{"compound": "(010)-oriented CuSnSbSe3 surface", "space_group": "P2_1/m", "system": "film 6.0 angstroms in thickness", "method": "HSE12s", "IP [eV]": 5.4}
{"compound": "(010)-oriented Cu2SiTe3 surface", "space_group": "Cc", "system": "film 18.7 angstroms in thickness", "method": "PBEsol", "mean NN distance [Å]": 2.519, "slab thickness d between the centres of the outermost atoms [Å]": 17.01, "shortest interatomic contact [Å]": 2.476}
{"compound": "Y2AuZn", "space_group": "P4/mmm", "system": "neutral antisite Y on the Zn sublattice, simulation box of 32 atoms", "method": "MS-PBEl", "D(E) averaged from about 0.4 eV below to about 0.4 eV above E_F [states/eV per atom]": 0.809}
{"compound": "(001)-oriented CuCo2As2O8 surface", "space_group": "P-1", "system": "film 12.4 angstroms in thickness", "method": "HSE06", "IP [eV]": 8.0}
{"compound": "(110)-oriented Ti4Ag3 surface", "space_group": "I4/mmm", "system": "film 10.2 angstroms in thickness", "method": "PET-OMat-S (machine-learned potential)", "E_surf [J/m²]": 1.6}
{"compound": "PuZn2", "space_group": "Fd-3m", "system": "Hf-for-Pu substitution, substitution level 1/8", "method": "LDA", "D(E) averaged from about 0.4 eV below to about 0.4 eV above E_F [states/eV per atom]": 1.659, "degree of spin polarisation around E_F [%]": 66.15, "total spin magnetic moment of the cell [μ_B]": 37.4, "largest atomic spin magnetic moment [μ_B]": 5.129}
{"compound": "Sc4P2SbAsO16", "space_group": "Immm", "method": "r2SCAN", "formation energy from the elements [eV atom⁻¹]": -2.6}
{"compound": "Mn6Sn2CN", "space_group": "C2/m", "method": "PBEsol", "D(E) averaged from about 0.4 eV below to about 0.4 eV above E_F [states/eV per atom]": 0.820, "degree of spin polarisation around E_F [%]": -28.93, "arithmetic mean of the Voigt and Reuss shear moduli [GPa]": 55.51, "VRH Young's modulus [GPa]": 149.3, "largest normal-mode wavenumber at the simulation cell's Brillouin-zone center [cm⁻¹]": 667.2, "largest atomic spin magnetic moment [μ_B]": 2.477}
{"compound": "TiRh2Si", "space_group": "I4/mmm", "system": "(100) surface, 5.9 Å film", "method": "PBEsol", "D(E) averaged from about 0.2 eV below to about 0.2 eV above E_F [states/eV per atom]": 0.685}
{"compound": "GdDyV2O8", "space_group": "I-4m2", "method": "r2SCAN", "magnetic moment per atom [μ_B/atom]": 1.0}
{"compound": "(100)-oriented RuCo2Ni2 surface", "space_group": "C2/m", "system": "film 7.2 angstroms in thickness", "method": "AM05", "magnetic moment per atom [μ_B/atom]": 0.9}
{"compound": "ordered PbSnS1.5Te0.5", "space_group": "Pmm2", "method": "BEEF-vdW", "theoretical E_gap [eV]": 0.0}
{"compound": "Al2O3", "space_group": "P2_1/c", "method": "MACE-MPA-0 (machine-learned potential)", "formation energy from the elements [eV atom⁻¹]": -3.1, "observed": "Al2O3 (rhombohedral, R-3c): formation enthalpy = -1675.7 kJ/mol (298 K)"}
{"compound": "HfIr2Zn", "space_group": "Fm-3m", "system": "neutral Ir vacancy defect, simulation box of 32 atoms", "method": "r2SCAN", "D(E) averaged from about 0.4 eV below to about 0.4 eV above E_F [states/eV per atom]": 0.236}
{"compound": "CaPd2Au4", "space_group": "I4/mmm", "system": "Cd-for-Pd substitution, substitution level 1/8", "method": "vdW-DF2", "D(E) averaged from about 0.4 eV below to about 0.4 eV above E_F [states/eV per atom]": 0.291}
{"compound": "Rh2Pd7", "space_group": "P-31m", "system": "neutral antisite Rh on the Pd sublattice (next to 6 Pd and 6 Rh), simulation box of 27 atoms", "method": "rev-vdW-DF2", "D(E) averaged from about 0.4 eV below to about 0.4 eV above E_F [states/eV per atom]": 1.761}
{"compound": "Cu9ZnGa2", "space_group": "P4/mmm", "system": "neutral Cu vacancy (site 4 of 4), 48-atom cell, from the pure elements", "method": "SG4", "remark": "doubtful: it includes the strain energy of another functional's geometry", "defect formation enthalpy ΔH_f [eV]": 1.0}
{"compound": "CuPSe", "space_group": "Pnma", "system": "Zn substituting for Cu, 1 in 8", "method": "LDA", "remark": "doubtful: it includes the strain energy of another functional's geometry", "substitution energy [eV]": -0.4}
{"compound": "(100)-oriented ordered InAs0.2Sb0.8 surface", "space_group": "I-4", "system": "film 20.3 angstroms in thickness", "method": "HISS+SOC", "theoretical E_gap [eV]": 1.0}
{"compound": "Rh3PtTe8", "space_group": "C2/m", "system": "neutral B interstitial defect, simulation box of 36 atoms", "method": "TASK", "D(E) averaged from about 0.4 eV below to about 0.4 eV above E_F [states/eV per atom]": 0.338}
{"compound": "(10-10)-oriented MgNi4Ga3 surface", "space_group": "R-3m", "system": "film 5.9 angstroms in thickness", "method": "PBEsol", "D(E) averaged from about 0.2 eV below to about 0.2 eV above E_F [states/eV per atom]": 0.608}
{"compound": "BaWN3", "space_group": "P1", "system": "C-for-N substitution (site 6 of 6), doped with 8.33% carbon", "method": "optPBE-vdW", "remark": "doubtful: the moment doesn't fit the electron count, so bands are partly filled on this k-mesh", "total spin magnetic moment of the cell [μ_B]": 0.749, "largest atomic spin magnetic moment [μ_B]": 0.112}
{"compound": "ZrBrCl", "system": "sheet", "method": "HSE06", "EA [eV]": 3.7}
{"compound": "(101)-oriented Hf3Mn2Pd surface", "space_group": "P4/mmm", "system": "film 9.0 angstroms in thickness", "method": "MS-B86bl", "remark": "doubtful: it includes the strain energy of another functional's geometry", "E_surf [J/m²]": 2.1}